Simulation summary

Crystal; Space group; System; Method; Remark; DOS near E_F (about ±0.4 eV) [states/eV per atom]
YbCu2; P63/mmc; neutral copper-site vacancy (V_{Cu}) (site 1 of 2), 36 atoms per supercell; hybrid DFT (HSE06); doubtful; 0.402